Formula & Space group & System & Method & Result \\
\hline
pyrochlore Sn$_{2}$Ta$_{2}$O$_{7}$ & - & - & HSE & theoretical band-gap energy 2.3 eV \\
Ag$_{23}$CdTcSb$_{7}$O$_{32}$ & #5 & - & r2SCANh & mean atomic volume 14 Å^3/atom \\
Ba$_{4}$Ge$_{5}$Si$_{3}$O$_{20}$ & #1 & carriers: electrons & HSE06 with spin-orbit coupling where it matters, over all directions & average electron effective mass 0.52 mₑ \\
HfTa$_{2}$C$_{3}$ & #12 & - & r²SCAN & bulk elastic modulus 309 GPa \\